First-principles data

formula & case & theory & remark & result \\
\hline
amorphous indium gallium zinc oxide with an atomic ratio of In:Ga:Zn = 4:1:1 & In atom (neighbours O at 2.04, 2.07, 2.13 and 2.15 Å; nearest metal Zn at 3.14 Å; 2.51 Å from the defect) at an O vacancy with one H 4.2 Å away (charge 0; as H on metal; the missing O was bonded to 1 In and 2 Ga; the metals nearest to the vacant site are In at 1.9 Å, Zn at 2.0 Å, In at 2.4 Å, In at 2.5 Å and Ga at 3.4 Å) & DFT (r2SCAN) & not checked against measurements; a learned potential made the glass; the structure isn't a minimum in HSE06; this method's Ga and In couplings were 30 to 70% too small in two measured radicals; the isotropic part lacks core polarization; this form is never the stable one in HSE06 & isotropic ¹¹⁵In hyperfine coupling -36.7 MHz; principal ¹¹⁵In hyperfine value (smallest in size) -25.9 MHz; principal ¹¹⁵In hyperfine value (middle in size) -40.5 MHz; principal ¹¹⁵In hyperfine value (largest in size) -43.8 MHz \\
amorphous indium gallium zinc oxide with an atomic ratio of In:Ga:Zn = 2:3:1 & In atom (neighbours O at 2.07, 2.08, 2.09, 2.24, 2.25 and 2.41 Å; nearest metal Ga at 3.09 Å; 7.07 Å from the defect) at an O vacancy holding one H (charge 0; as H on metal; the missing O was bonded to 1 In and 2 Ga; nearest metals Ga at 1.7 Å, In at 2.2 Å, Ga at 2.4 Å, Ga at 3.4 Å and Ga at 3.8 Å) & HSE06 on r2SCAN geometries & not checked against measurements; a learned potential made the glass; this method's Ga and In couplings were 30 to 70% too small in two measured radicals; the isotropic part lacks core polarization; this form is never the stable one in HSE06 & isotropic ¹¹⁵In hyperfine coupling 60.2 MHz; principal ¹¹⁵In hyperfine value (smallest in size) 55.9 MHz; principal ¹¹⁵In hyperfine value (middle in size) 56.7 MHz; principal ¹¹⁵In hyperfine value (largest in size) 68.1 MHz \\
amorphous In-Ga-Zn oxide (In:Ga:Zn = 10:1:1) & metal with the most spin at an O vacancy (charge +1) & HSE06 on r2SCAN geometries & not checked against measurements; a learned potential made the glass; this method's Ga and In couplings were 30 to 70% too small in two measured radicals; the isotropic part lacks core polarization; such forms are almost never the stable ones; most sites may ionize in a larger cell; some sites ionize in HSE06 & isotropic ¹¹⁵In hyperfine coupling (mean over 8 sites where that is In) 3205 MHz; isotropic ¹¹⁵In hyperfine coupling (lowest of 8 sites where that is In) 1599 MHz; isotropic ¹¹⁵In hyperfine coupling (highest of 8 sites where that is In) 4819 MHz; scatter (1σ) of the isotropic ¹¹⁵In hyperfine coupling (over 8 sites where that is In) 1123 MHz; isotropic ¹¹⁵In hyperfine coupling (mean over the 4 sites where it's bonded to 4 O) 2765 MHz \\
amorphous InGaZnO4 of low density (4.75 g/cm³) & In atom (neighbours O at 2.06, 2.09, 2.18, 2.20 and 2.23 Å; nearest metal Zn at 2.95 Å; 6.76 Å from the defect) at an O vacancy with one H 3.1 Å away (charge 0; as H on metal; the missing O was bonded to 1 In, 1 Ga and 1 Zn; the metals nearest to the vacant site are In at 1.7 Å, Zn at 2.2 Å, Zn at 3.2 Å, In at 3.4 Å and Ga at 3.4 Å) & LAK on r2SCAN geometries & not checked against measurements; a learned potential made the glass; the isotropic part lacks core polarization; this form is never the stable one in HSE06 & isotropic ¹¹⁵In hyperfine coupling 26.7 MHz; principal ¹¹⁵In hyperfine value (smallest in size) 26.5 MHz; principal ¹¹⁵In hyperfine value (middle in size) 26.5 MHz; principal ¹¹⁵In hyperfine value (largest in size) 27.0 MHz \\
amorphous In-Zn oxide (In:Zn = 2:1) & In atom (neighbours O at 2.07, 2.18, 2.18, 2.20 and 2.32 Å; H at 2.00 Å; nearest metal In at 3.06 Å; 2.0 Å from the defect) at an O vacancy holding one H (charge 0; as H on metal; the missing O was bonded to 3 In; nearest metals In at 1.8 Å, In at 2.3 Å, In at 2.3 Å, Zn at 3.1 Å and In at 3.5 Å) & DFT (r2SCAN) & not checked against measurements; a learned potential made the glass; it may ionize in a larger cell; this method's Ga and In couplings were 30 to 70% too small in two measured radicals; the isotropic part lacks core polarization; this form is never the stable one in HSE06 & isotropic ¹¹⁵In hyperfine coupling 310 MHz; principal ¹¹⁵In hyperfine value (smallest in size) 288 MHz; principal ¹¹⁵In hyperfine value (middle in size) 292 MHz; principal ¹¹⁵In hyperfine value (largest in size) 351 MHz \\
amorphous indium gallium zinc oxide with an atomic ratio of In:Ga:Zn = 4:2:3 & In atom (neighbours O at 2.17, 2.18, 2.21, 2.21, 2.29 and 2.30 Å; nearest metal Zn at 3.02 Å; 7.31 Å from the defect) at an O vacancy holding one H (charge 0; as H on metal; the missing O was bonded to 3 In; nearest metals In at 2.1 Å, In at 2.2 Å, In at 2.3 Å, Ga at 3.0 Å and Zn at 3.4 Å) & DFT (r2SCAN) & not checked against measurements; a learned potential made the glass; it may ionize in a larger cell; this method's Ga and In couplings were 30 to 70% too small in two measured radicals; the isotropic part lacks core polarization; this form is never the stable one in HSE06 & isotropic ¹¹⁵In hyperfine coupling 114 MHz; principal ¹¹⁵In hyperfine value (smallest in size) 113 MHz; principal ¹¹⁵In hyperfine value (middle in size) 113 MHz; principal ¹¹⁵In hyperfine value (largest in size) 116 MHz \\
amorphous indium gallium zinc oxide with an atomic ratio of In:Ga:Zn = 1:4:1 & In atom (neighbours O at 2.02, 2.11, 2.13, 2.15 and 2.29 Å; nearest metal Ga at 2.91 Å; 5.43 Å from the defect) at an O vacancy holding one H (charge 0; as H on metal; the missing O was bonded to 1 In and 2 Ga; nearest metals Ga at 1.7 Å, Ga at 1.9 Å, In at 2.4 Å, Ga at 3.4 Å and Zn at 3.5 Å) & LAK on r2SCAN geometries & not checked against measurements; a learned potential made the glass; it may ionize in a larger cell; the isotropic part lacks core polarization; this form is never the stable one in HSE06 & isotropic ¹¹⁵In hyperfine coupling 173 MHz; principal ¹¹⁵In hyperfine value (smallest in size) 170 MHz; principal ¹¹⁵In hyperfine value (middle in size) 170 MHz; principal ¹¹⁵In hyperfine value (largest in size) 178 MHz \\
amorphous In-Ga-O with In:Ga = 3:1 & In atom (neighbours O at 2.08, 2.08, 2.14, 2.18 and 2.29 Å; nearest metal In at 3.11 Å; 3.27 Å from the defect) at an O vacancy with one H 3.2 Å away (charge 0; as H on metal; the missing O was bonded to 4 In; the metals nearest to the vacant site are In at 1.9 Å, In at 2.0 Å, In at 2.4 Å, In at 3.8 Å and In at 3.8 Å) & HSE06 on r2SCAN geometries & not checked against measurements; a learned potential made the glass; it may ionize in a larger cell; this method's Ga and In couplings were 30 to 70% too small in two measured radicals; the isotropic part lacks core polarization; this form is never the stable one in HSE06 & isotropic ¹¹⁵In hyperfine coupling 171 MHz; principal ¹¹⁵In hyperfine value (smallest in size) 167 MHz; principal ¹¹⁵In hyperfine value (middle in size) 167 MHz; principal ¹¹⁵In hyperfine value (largest in size) 180 MHz \\
amorphous indium gallium zinc oxide with an atomic ratio of In:Ga:Zn = 1:3:6 & In atom (neighbours O at 2.12, 2.17, 2.19 and 2.52 Å; nearest metal Zn at 3.09 Å; 2.81 Å from the defect) with the most spin in its sphere at an O vacancy holding one H (charge 0; as H on metal; the missing O was bonded to 1 In, 1 Ga and 2 Zn; nearest metals Ga at 1.9 Å, Zn at 2.0 Å, Zn at 2.3 Å, In at 2.8 Å and Ga at 3.6 Å) & LAK on r2SCAN geometries & not checked against measurements; a learned potential made the glass; it may ionize in a larger cell; the isotropic part lacks core polarization; this form is never the stable one in HSE06 & isotropic ¹¹⁵In hyperfine coupling 6101 MHz; principal ¹¹⁵In hyperfine value (smallest in size) 6031 MHz; principal ¹¹⁵In hyperfine value (middle in size) 6033 MHz; principal ¹¹⁵In hyperfine value (largest in size) 6238 MHz \\